crystal	symmetry	functional	remark	result
TiNbMn4Sb2	P4/mmm	DFT (r2SCAN)	-	largest site-resolved magnetic moment 3.61 μ_B; saturation magnetic polarisation J_s 0.94 T; abs(P(E_F)) 36 %
Sn3VO5	Pmmn	DFT (r2SCAN)	-	largest site-resolved magnetic moment 0.69 μ_B; saturation magnetic polarisation J_s 0.00 T; E(lowest non-FM order) − E(FM) -1 meV per magnetic atom
Cr2Ga	P-3m1	r²SCAN+rVV10	-	largest site-resolved magnetic moment 2.60 μ_B; saturation magnetic polarisation J_s 0.00 T; abs(P(E_F)) 0.00 %; E(lowest non-FM order) − E(FM) -286 meV per magnetic atom
SrMnO2	Cmc2_1	DFT (r2SCAN)	-	largest site-resolved magnetic moment 3.74 μ_B; saturation magnetic polarisation J_s 0.00 T; E(lowest non-FM order) − E(FM) -122 meV per magnetic atom
Zr3TiMnRuO	F-43m	DFT (r2SCAN)	-	largest site-resolved magnetic moment 3.01 μ_B; saturation magnetic polarisation J_s 0.00 T; abs(P(E_F)) 0.00 %; E(lowest non-FM order) − E(FM) -24 meV per magnetic atom
Ca7La2Y2O9	I4/mmm	DFT (r2SCAN)	-	largest site-resolved magnetic moment 0.14 μ_B; saturation magnetic polarisation J_s 0.05 T; abs(P(E_F)) 53 %; E(lowest non-FM order) − E(FM) 11 meV per magnetic atom
MnO(OH)	Cc	r²SCAN+U	-	largest site-resolved magnetic moment 3.33 μ_B; saturation magnetic polarisation J_s 0.00 T; E(lowest non-FM order) − E(FM) -7 meV per magnetic atom
Cu3Cr2F17	C2/m	r²SCAN+U+rVV10	-	largest site-resolved magnetic moment 1.55 μ_B; saturation magnetic polarisation J_s 0.00 T; E(lowest non-FM order) − E(FM) -99 meV per magnetic atom
CrSnSeO4	P1	r²SCAN+U+rVV10	the magnetic order is undecided	largest site-resolved magnetic moment 2.33 μ_B; saturation magnetic polarisation J_s 0.26 T; E(lowest non-FM order) − E(FM) 1 meV per magnetic atom
W4CrSi3	I4/mcm	DFT (r2SCAN)	-	largest site-resolved magnetic moment 1.98 μ_B; saturation magnetic polarisation J_s 0.00 T; abs(P(E_F)) 0.00 %; E(lowest non-FM order) − E(FM) -149 meV per magnetic atom
Fe5Ni5Si6	Amm2	DFT (PBEsol)	-	largest site-resolved magnetic moment 1.73 μ_B; saturation magnetic polarisation J_s 0.00 T; abs(P(E_F)) 0.00 %; E(lowest non-FM order) − E(FM) -33 meV per magnetic atom
Fe7(BF4)2F18	P-1	r²SCAN+U	-	largest site-resolved magnetic moment 4.09 μ_B; saturation magnetic polarisation J_s 0.10 T; abs(P(E_F)) 100 %; E(lowest non-FM order) − E(FM) -111 meV per magnetic atom